Within DD-RSH-CAM, BeCd4Se3Te2 in Imm2 (under 2 GPa pressure) is found to have a theoretical direct band gap of 1.788 eV. Within r²SCAN, Ga3Al2N2As3 in I-4m2 is found to have a ρ_calc of 4.973 g/cm³, a mean NN distance of 2.178 angstrom, an a of 3.674 angstrom, a unit-cell edge length c of 25.52 angstrom and an As-site bond length averaged over the 4 nearest neighbours of 2.377 angstrom. Within HSE, Cd2SnS2Te in P3m1 (remark: without LO-TO splitting) is found to have a maximum zone-center phonon frequency (no LO-TO splitting) of 269 1/cm. ordered In0.2Ga0.8Bi in I-4m2 was studied in optB88-vdW, where its enthalpy of formation equals 0.03 eV atom⁻¹. WO3 (tungsten oxide) in P2_1/c (applied [001]–[010] shear of +3.6%) was studied in GGA-PBEsol (remark: without LO-TO splitting), where its maximum zone-center phonon frequency (no LO-TO splitting) equals 1057 1/cm. Within GGA-PBEsol, SrAu2Zn intermetallic in R-3m is found to have a direction-averaged resistivity scaling figure of merit (ρ_0λ) of 13.30 10⁻¹⁶ Ω m², a basal-plane ρλ of 10.49 10⁻¹⁶ Ω m², a ρλ figure of merit for c-axis transport of 28.54 10⁻¹⁶ Ω m², a polycrystalline Poisson's ratio ν (Hill average) of 0.315, a longitudinal sound speed in the polycrystalline material of 3.073 km s⁻¹ and a v_t (polycrystal) of 1.596 km s⁻¹. Within r2SCAN+rVV10, RuRhInSn in F-43m is found to have a theoretical E_g of 0.00 eV. MnCo2S4 (manganese cobalt sulfide) in P-1 was studied in OFR2 (remark: not the ground state), where its total magnetic moment per atom equals 0.00 μB per atom. ordered Na0.25Li0.75Cl0.75Br0.25 in Pm-3m was studied in r²SCAN, where its cell volume per atom equals 19.2 Å³/atom. TaAl intermetallic in Cmcm was studied in HSE, where its cell volume per atom equals 16.6 Å³/atom. Within r²SCAN, MgBeGe2P4 in I-4 (-2% isotropic strain within the (110) plane) is found to have a lowest zone-centre optic mode frequency (negative when imaginary) of 119.5 1/cm. Within r2SCAN+D4, ordered Cd0.4Hg0.4Zn0.2S in R3m (+1.5% biaxial strain in (0001), no Poisson relaxation) is found to have a strain energy of 4.546 meV per atom and a mean biaxial stress (tension positive) of 1.955 GPa. MgHfN2 (magnesium hafnium nitride) in R-3m was studied in GAM (remark: without LO-TO splitting), where its maximum zone-center phonon frequency (no LO-TO splitting) equals 618 1/cm. ZnCd2S3 in P-3m1 was studied in r²SCAN, where its lowest zone-centre optic mode frequency (negative when imaginary) equals 46.38 1/cm. Within DFT-LDA, ordered Hf0.5Zr0.5WSi2 in Pm is found to have a N(E) within ~0.2 eV of E_F of 0.280 states/eV per atom. Within HSE, CaAg intermetallic in Cmcm (at the lattice parameters of YAg) is found to have a N(E) within ~0.2 eV of E_F of 0.473 states/eV per atom and a Fermi velocity averaged over the Fermi surface of 6.762 10⁵ m/s. CaHgSe2 in R-3m was studied in GGA-PBEsol (remark: doubtful), where its ε_s equals 30.0. Within HSE, ScNi4Ag in F-43m (on the lattice of NdNi4Ag) is found to have a N(E) within ~0.2 eV of E_F of 0.426 states/eV per atom. GaAl2P2Sb in I-4m2 was studied in mTASK (remark: doubtful), where its m_h* (harmonic average over directions) equals 0.277 m_e. ordered Ag2In0.5Ga0.5O4 in I-4 was studied in r²SCAN (remark: doubtful: the cell and its end members may not have kept one structure), where its energy relative to the composition-weighted average of Ag2InO4 and Ag2GaO4 in their I41/a forms equals 14.99 meV per atom. MgZn2Se3 in I-4m2 (-1% biaxial strain in the (001) plane) was studied in RS-DDH, where its theoretical E_g equals 2.85 eV. CdZn2Se2Te in P3m1 was studied in r²SCAN, where its electron band mass equals 0.09 m_e. CdAs2 (cadmium arsenide) in I4_122 (-1% isotropic strain within the (001) plane) was studied in GGA-PBEsol (remark: doubtful: the gap is so narrow that the bands may be crossed or inverted), where its theoretical E_g equals 0.14 eV. Experimentally, unstrained CdAs2 (tetragonal, I4122) has a band gap of 1.0 eV. MgScPtRh in F-43m was studied in r²SCAN, where its ρ_calc equals 9.528 g/cm³, its mean NN distance equals 2.750 angstrom, its a equals 6.350 angstrom and its Rh-site bond length averaged over the 8 nearest neighbours equals 2.750 angstrom.